amorphous In-Ga-Zn-O (In:Ga:Zn = 1:4:1), Ga atom (bonded to 5 O and 1 H; to 6 O without the defect; 1.93 Å from the defect) at an O vacancy holding one H (charge -1; as H on metal; the missing O was bonded to 1 In and 3 Ga; nearest metals Ga at 1.8 Å, Ga at 2.0 Å, In at 2.5 Å, Ga at 2.5 Å and Ga at 3.1 Å) by LAK on r2SCAN geometries (remark: such values missed their lab check; a learned potential made the glass; metals trap two of the electrons, and in HSE06 such forms are almost never as stable as charge +1) => quadrupole coupling C_Q of ⁷¹Ga -9.5 MHz
amorphous Ga-Zn oxide (Ga:Zn = 1:2), Ga atom (bonded to 5 O; 3.25 Å from the defect) at an O vacancy holding one H (charge +1; as H on metal; the missing O was bonded to 1 Ga and 2 Zn; nearest metals Ga at 1.7 Å, Zn at 1.9 Å, Zn at 3.3 Å, Zn at 3.3 Å and Ga at 3.3 Å) by HSE06 on r2SCAN geometries (remark: such values missed their lab check; a learned potential made the glass; the sign means little, as η is near 1) => quadrupole coupling C_Q of ⁷¹Ga -27.7 MHz
amorphous In-Ga-Zn-O (In:Ga:Zn = 2:1:3), Ga atom (bonded to 3 O; to 4 O without the defect; 1.34 Å from the defect) at an O vacancy with one H 3.6 Å away (charge -1; as H on metal; the missing O was bonded to 1 In, 2 Ga and 1 Zn; the metals nearest to the vacant site are Ga at 1.3 Å, In at 1.7 Å, Zn at 2.7 Å, Ga at 3.1 Å and Zn at 3.3 Å) by LAK on r2SCAN geometries (remark: such values missed their lab check; a learned potential made the glass; metals trap two of the electrons, and in HSE06 such forms are almost never as stable as charge +1) => quadrupole coupling C_Q of ⁷¹Ga 18.3 MHz
amorphous In-Ga oxide (In:Ga = 1:2), Ga atom (neighbours O at 1.83, 1.96, 2.05 and 2.07 Å; H at 1.68 Å; nearest metal Ga at 2.94 Å; 1.68 Å from the defect) at an O vacancy holding two H (charge 0; as two H on metals; the missing O was bonded to 1 In and 2 Ga; nearest metals Ga at 2.0 Å, Ga at 2.2 Å, In at 2.3 Å, Ga at 2.8 Å and Ga at 3.5 Å) by HSE06 on r2SCAN geometries (remark: such values missed their lab check; a learned potential made the glass) => quadrupole coupling C_Q of ⁷¹Ga 25.9 MHz, field-gradient asymmetry η 0.61